Calculated properties

According to HSE, Hf3TiGe7TcF32 (Cm) has a calculated Eg (direct) of 3.18 eV.
According to r²SCAN, CoRuAlSi (Pmma) has a bulk modulus of 228 GPa.
At the HSE06+D3 level, Hg2SO3F4 (P2_1/c) shows a calculated band-gap energy of 3.19 eV.
At the r²SCAN level, Lu8O11 (P-1) shows a net magnetic moment μ of 0.00 μB/atom.
At the r²SCAN level, SeO2 (selenium dioxide) (Ama2) shows a bulk modulus of 24 GPa.
At the HSE06, as a correction to r²SCAN+rVV10 level, the LiAsTeO6(0001) surface (P-31c) shows an ionization energy (HSE06) of 8.76 eV.
According to r²SCAN, Mg2Zr5O12 (P-1) has an elastic shear modulus of 82 GPa and a Young's modulus of 216 GPa.
At the r²SCAN+rVV10 level, the (001) surface of Li2TlMgSbSe4 (Cm) shows a surface energy of 0.30 J m⁻².
According to r²SCAN+U+rVV10, NiSe2O7 (C2/c) has a mass density of 3.93 g/cm3.
At the HSE level, BaZn3(NH2)3ClF4 (P1) shows an enthalpy of formation of -1.41 eV atom⁻¹.
At the r²SCAN level, Ti4Re2O (Fd-3m) shows a mass density of 9.74 g/cm3, an energy relative to competing phases of 118 meV atom⁻¹, an energy of cohesion of 6.24 eV atom⁻¹ and a total DOS at the Fermi energy of 0.41 per eV per atom.
At the r²SCAN level, the Mg11InSe8S4(10-1) surface (P1) shows a surface energy of 0.63 J m⁻².